At the r2SCAN molecular dynamics level, the recoil ejection of HfF from the surface of (001) face of monoclinic HfO₂, reconstructed while bare and then modified by replacing O with 2 F at 11.4 per nm² (20.23 eV recoil along the outward surface normal applied to HfF as a unit, bridging ligands included, 2 Hf-O, 4 Hf-F and 1 F-Hf surface bonds, Hf 1.22 Å beneath the topmost atom, 1.06 nm² supercell, T = 0 K, single MD trajectory, fragment taken as the kicked atoms with any ligands carried along, less any that detached) (remark: may be off, as the trajectory didn't conserve energy well) shows a force pulling the departing fragment back (at 349.18 fs) of 0.94 eV/Å and a force pulling the departing fragment back (at 391.96 fs) of 1.77 eV/Å.

According to r2SCAN meta-GGA, a Ga atom (with a share of the trapped electrons; neighbours O at 1.85, 1.87 and 1.91 Å; nearest metal In at 2.68 Å; 3.06 Å from the defect) at an O vacancy holding one H (charge -1; as H on metal; the missing O was bonded to 1 In, 2 Ga and 1 Zn; nearest metals Zn at 1.9 Å, Ga at 1.9 Å, In at 2.5 Å, Ga at 2.9 Å and Ga at 3.1 Å) in InGaZnO₄ with an amorphous structure (remark: such values missed their lab check; a learned potential made the glass; it may ionize in a larger cell; metals trap two of the electrons, and in HSE06 such forms are almost never as stable as charge +1; includes a lasting rearrangement of the glass; the sign means little, as η is near 1) has a quadrupole coupling C_Q of ⁷¹Ga of 16.5 MHz and a field-gradient asymmetry η of 0.81.

At the r2SCAN meta-GGA level, Si on Al's site next to a vacancy of Al in wurtzite AlN (P63mc) (charge 0, C1 symmetry, local vibrational mode: the only one, mainly a stretch of N-Si) shows an isotope shift of the harmonic wavenumber (³⁰Si in place of ²⁸Si at the defect's Si) of -6.9 cm-1 and an isotope shift of the harmonic wavenumber (¹⁵N in place of ¹⁴N at an N 1.69 Å from the defect's Si) of -22.0 cm-1.

According to HSE06 hybrid DFT, the lanthanum-tungsten pair (LaZr–WHf) in HZO (Pc) (polar orthorhombic phase, Hf and Zr in alternate (001) planes, charge -2, spin 3/2, about C1 symmetry, nucleus: Hf with 7 O at 2.04 to 2.25 Å, 3.41 Å from the atom with the most spin) (remark: hardly checked against measurements for such a metal; the isotropic part lacks core polarization) has an isotropic ¹⁷⁷Hf hyperfine coupling a of 3.90 MHz and an axial ¹⁷⁷Hf hyperfine coupling b (A∥ = a + 2b) of 0.17 MHz.

At the PBEsol ΔSCF on r2SCAN+rVV10 geometries level, an O atom (bonded to C, and to Zr of the surface) of intact adsorbed acetone on hydroxyl-covered monoclinic ZrO₂(1̄11) with a bridging OH density of 4.5 × 10¹⁴ cm⁻² (0.75 nm⁻² coverage) (remark: its lab check passed, but had no case like this; a bond of the surface opens) shows a core-level O 1s binding energy (from the vacuum level of the adsorbate-free surface, calibrated to one measured line) of 535.39 eV and a core-level O 1s binding-energy shift (relative to the substrate's own line) of 0.56 eV.

According to r2SCAN on HSE06 geometries, Ge on La's site in hexagonal La2O3 (P-3m1) (charge 0, spin 1/2, about C3v symmetry, nucleus: La with 7 O at 2.38 to 2.76 Å, 5.22 Å from the atom with the most spin, mean of 3 alike) (remark: this charge is never the stable one) has a net spin on the atom (in its Voronoi cell) of 0.001 electrons.

According to DFT (PBEsol), the band of the rock of CH3 bonded to N (mixed with the antisymmetric N-C stretch of CH3 bonded to N; the 3rd highest in wavenumber of 3 such; 2 modes per cell) at the reacting site after the step Si-H* + Mo(NtBu)2(NMe2)2 → Si-Mo(NtBu)2(NMe2)* + HNMe2 on H–Si(100)(2×1) with one Si–H bond per dimer atom (computational cell 1.2 nm² in area) (remark: the product may have lower forms) has a harmonic wavenumber (intensity-weighted mean) of 1025 cm-1.

At the level of a mean-field microkinetic model on optB88-vdW//rev-vdW-DF2 (worse than guessing on published processes), TiSi₂ deposited by thermal ALD (TiI₄ pulse, then SiH₂Cl₂ pulse) on Si/Ti-terminated C54-TiSi₂(131) (axes a < b < c) (doses: 10 Pa for 2 s then 100 Pa for 10 s, with 5 s purges) (remark: this model missed its lab check; some by-products' volatility is assumed; saturation is unsure, as dense layers rebuild the surface; self-limited growth) shows a net Si growth per cycle (300 °C) of 0.38 atoms/nm², a net Ti growth per cycle (300 °C) of 0.19 atoms/nm², a net Si growth per cycle (400 °C) of 4.7 atoms/nm² and a net Ti growth per cycle (400 °C) of 2.3 atoms/nm².